Simulation summary

compound & symmetry & functional & result \\
\hline
SnTbGe & #63 & r²SCAN+rVV10 & density 8.25 g/cm³; energy above competing phases -8 meV/atom; states at Fermi level 0.40 per eV per atom \\
Cd3TeSe2 & Cc & r²SCAN+rVV10 & formation energy -0.6 eV/atom \\